Compound	Case	Method	Remark	Result
bare Cu(111)	reaction NMe2* + H* → HNMe2 (ligand's removal by adsorbed hydrogen; following HNMe2 → NMe2* + H*), 0.88 nm² cell	r2SCAN+rVV10	-	zero-point contribution to the forward activation energy, from the start of the path -0.07 eV; ΔZPE of reaction (to separated products) 0.14 eV
a-InGaZnO4 with 6.9 OH/nm²	reaction O-SnBr3* + H2O → O-SnBr2(OH)* + HBr (co-reactant's ligand exchange; following O-H* + SnBr4 → O-SnBr3* + HBr; the grafted Sn is bonded to three O of the surface), 1.16 nm² surface cell	r2SCAN+rVV10	one patch of a glass that a learned potential made; other bonds change too; the saddle may be that of another motion	ZPE shift of the forward reaction barrier, from the adsorbed state -0.13 eV; ΔE_ZPE of the TS with respect to the separated reactants -0.04 eV
a-SiO2 (1.4 free OH nm⁻²)	etch step (*O)2Si(OH)2 + H2O(g) → (*O)Si(OH)3 + *OH (H2O breaking the Si-O back bond, with a neighbouring group of the surface as the proton's relay; once the site has reacted with 1 H2O), surface Si with pre-reaction bonds to O of 1.61, 1.63, 1.63 and 1.64 Å, of which the 1.63 Å one breaks, lateral cell area 1.45 nm²	r2SCAN+rVV10	one patch of a glass that a learned potential made; one site of one small amorphous model; other bonds change too; the saddle covers only a later part of the step; the surface is metastable, as it has a lower form	zero-point energy term ΔZPE in the reaction barrier from the adsorbed state 0.01 eV; ΔE_ZPE of the transition state vs. separated reactants 0.12 eV
clean Ge(111)-(2×2) with adatoms	reaction Al(CH3)3(g) → Al(CH3)2* + CH3* (dissociative adsorption; Al(CH3)2 goes to the Ge rest atom and CH3 to the Ge adatom) at an adatom and the nearest rest atom (bare Ge and bare Ge), 1.66 nm² surface cell	r2SCAN+rVV10	-	ZPE shift of the forward reaction barrier, from the adsorbed state -0.01 eV; ΔE_ZPE of the TS with respect to the separated reactants 0.00 eV; zero-point energy correction to the adsorption energy before reaction 0.01 eV; ZPE(product) − ZPE(separated reactants) 0.04 eV
(0001) surface of β-Si3N4 terminated by F (6.0 nm⁻²) and NH (6.0 nm⁻²)	etch step H(g) → H (on the site's own Si), with the surface's N-Si parted (the first reaction of H• near the Si-N back bond (to *NH) of (*N)2(*NH)SiF), 1.50 nm² surface cell	r2SCAN+rVV10	the saddle may be that of another motion	zero-point energy term ΔZPE in the reaction barrier from the adsorbed state 0.14 eV; ΔE_ZPE of the transition state vs. separated reactants 0.19 eV
Si(111) with one H on each top Si atom	etch step Cl2(g) → Cl (on a further Si) + Cl (on a further Si), with the surface's Si-Si and Si-Si parted, and Si-H formed (the first reaction of Cl2 near the Ge-Si back bond of (*Si)GeCl3), 1.15 nm² surface cell	r2SCAN+rVV10	-	difference in zero-point energy between the transition state and the adsorbed state (TS minus adsorbed) -0.01 eV; ZPVE correction to the saddle-point energy relative to isolated reactants 0.01 eV; zero-point correction to the adsorption energy before reaction 0.02 eV; ZPVE correction to ΔE_rxn (product relative to separated reactants) 0.03 eV
hydroxylated m-HfO2(-111) (2.3 terminal OH nm⁻², 2.3 bridging OH nm⁻²)	reaction O-H* + InMe3 → O-InMe2* + CH4 (first ligand exchange), 1.31 nm² surface cell	r2SCAN+rVV10	-	ZPE shift of the forward reaction barrier, from the adsorbed state -0.13 eV; ΔE_ZPE of the TS with respect to the separated reactants -0.05 eV; zero-point energy correction to the adsorption energy before reaction 0.08 eV; change in the reaction energy on including ZPE, for separated reactants going to separated products 0.01 eV
5-coordinated surface site of ScF3 (100)	ligand transfer F* + SOCl2 → Cl* + SOFCl, which hands Cl to a top Sc atom (originally bonded to 5 F), 1.62 nm² surface cell	r2SCAN+rVV10	-	difference in zero-point energy between the transition state and the adsorbed state (TS minus adsorbed) -0.02 eV; ZPVE correction to the saddle-point energy relative to isolated reactants 0.01 eV; zero-point correction to the adsorption energy before reaction 0.03 eV; zero-point correction to ΔEr, non-interacting reactants to non-interacting products 0.01 eV
clean In0.5Ga0.5As(110)	etch step Cl2(g) → Cl (on 1 As) + Cl (on 1 Ga) (Cl2 breaking its Cl-Cl bond), 1.46 nm² surface cell	r2SCAN+rVV10	the alloy is an ordered stand-in	zero-point correction to the activation barrier (from the start of the path) 0.00 eV; ΔE_ZPE of the transition state vs. separated reactants 0.01 eV; ZPE correction to ΔE_rxn (product relative to separated reactants) 0.02 eV
InF3(01-12)	ligand transfer F* + HI → I* + HF, which hands I to a top In atom (originally bonded to 6 F), 1.17 nm² cell	r2SCAN+rVV10	-	difference in zero-point energy between the transition state and the adsorbed state (TS minus adsorbed) -0.03 eV; ZPVE correction to the saddle-point energy relative to isolated reactants 0.01 eV; zero-point correction to the adsorption energy before reaction 0.04 eV; zero-point correction to ΔEr, non-interacting reactants to non-interacting products 0.06 eV
clean (111)B surface of GaAs with 2×2 reconstruction	reaction SiH4(g) → SiH3* + H* (dissociative adsorption) at two atoms of one trimer (bare As and bare As), 1.66 nm² surface cell	r2SCAN+rVV10	-	ZPE shift of the forward reaction barrier, from the adsorbed state -0.07 eV; ΔE_ZPE of the TS with respect to the separated reactants -0.03 eV; zero-point energy correction to the adsorption energy before reaction 0.03 eV
pristine TiN(100) surface	reaction AlMe2(OiPr) → AlMe(OiPr)* + Me* (dissociative adsorption), 1.16 nm² surface cell	r2SCAN+rVV10	its electronic state is in doubt	ZPE shift of the forward reaction barrier, from the adsorbed state -0.05 eV; ΔE_ZPE of the TS with respect to the separated reactants -0.01 eV; ZPE(product) − ZPE(separated reactants) 0.00 eV
hydroxylated monoclinic ZrO2(001), with 7.5 bridging OH per nm²	reaction O-Hf(C5H5)(NMe2)2* + H2O → O-Hf(C5H5)(NMe2)(OH)* + HNMe2 (co-reactant's ligand exchange; following O-H* + HfCp(NMe2)3 → O-Hf(C5H5)(NMe2)2* + HNMe2; the grafted Hf is bonded to two O and one OH of the surface), 1.07 nm² cell	r2SCAN+rVV10	the saddle may be that of another motion	ZPE shift of the forward reaction barrier, from the adsorbed state -0.04 eV; ΔE_ZPE of the TS with respect to the separated reactants 0.07 eV
Ta(110) with 0.8×10¹⁴ cm⁻² F adsorbed on the terrace	etch step *TaF2 + *F → TaF3(g) (the Ta is an adatom, and takes F from the terrace), 1.23 nm² surface cell	r2SCAN+rVV10	-	ΔE_ZPE for the activation barrier -0.02 eV
otherwise H-covered Si(110)	reaction AsH2* + H* → AsH* + H2(g) (elimination from an adsorbed fragment; the group's H leaves with the other site's H) at two bonded surface atoms (Ge-AsH2 and Ge-H), 1.25 nm² cell	r2SCAN+rVV10	-	zero-point-energy contribution to the activation barrier -0.10 eV
bare α-Al2O3(0001)	reaction SiH2Cl2 → SiH2Cl* + Cl* (dissociative adsorption), 1.37 nm² supercell	r2SCAN+rVV10	-	vibrational zero-point contribution to the energy barrier from the adsorbed state 0.00 eV; change in zero-point energy from the separated reactants to the transition state 0.02 eV; zero-point energy correction to the adsorption energy before reaction 0.03 eV; ZPVE correction to the reaction energy from separated reactants to the product 0.04 eV